Re2FeSi (Imm2), (011) surface | r2SCAN | surface energy 2.56 J/m2
Y5PdSe4 (C2/m) | r2SCAN | magnetic moment 0.00 μB/atom
AgZnInTe3 (C222_1) | HSE06+D3 | computed band gap 1.40 eV
PdSeO4 (C2/c) | the study of doping limits (r2SCAN, against HSE06's band edges) | n-type doping limit below the conduction-band bottom 1.03 eV
Sc9In6CTe18 (Cm), non-spin-polarized | r2SCAN+rVV10 | density 5.59 g/cm³ | cohesive energy 4.08 eV/atom | states at Fermi level 0.275 per eV per atom
KHoSe2 (R-3m) | r2SCAN+rVV10 | density 5.35 g/cm³ | energy above competing phases -201 meV/atom
layered perovskite Sr2MoO4 (I4/mmm) | HSE06 | formation energy -2.54 eV/atom
LaYBi (I4/mmm) | r2SCAN | bulk modulus 52 GPa